DFT results

## ordered PdAl₀.₅Ga₀.₅ (P4/mmm), 2 + 2 superlattice
HSE results
average volume per atom: 14 Å3/atom

## AlGaTeSSe (Cc), 1 + 1 superlattice
GGA-PBEsol results
average volume per atom: 28 Å3/atom